DFT (r2SCAN) gives ZnAlPSe in R3m, No. 160 a modulus of rigidity of 41 GPa and a Young's modulus (Y) of 104 GPa.

DFT (r2SCAN) predicts that K2Cu3O2I in R-3m, No. 166 has a modulus of rigidity of 4 GPa and a Young's modulus (Y) of 12 GPa.

DFT (r2SCAN) predicts that Ti2MoC3 in Immm has a modulus of rigidity of 216 GPa and a Young's modulus (Y) of 522 GPa.

DFT (r2SCAN) predicts that CsIn(TeO3)BrCl in P21/c, No. 14 has a modulus of rigidity of 9 GPa and a Young's modulus (Y) of 23 GPa.

DFT (r2SCAN) predicts that MnPtGe in F-43m, No. 216 has a modulus of rigidity of 27 GPa and a Young's modulus (Y) of 76 GPa.

r2SCAN+rVV10 predicts that Sc3Se4 in Cmmm, No. 65 has a modulus of rigidity of 48 GPa and a Young's modulus (Y) of 116 GPa.

DFT-PBEsol predicts that Fe4Co3IrAl5Si3 in R3m, No. 160 has a modulus of rigidity of 142 GPa and a Young's modulus (Y) of 352 GPa.

r2SCAN+rVV10 predicts that Hg3As4O8 in P21/c, No. 14 has a modulus of rigidity of 16 GPa and a Young's modulus (Y) of 41 GPa.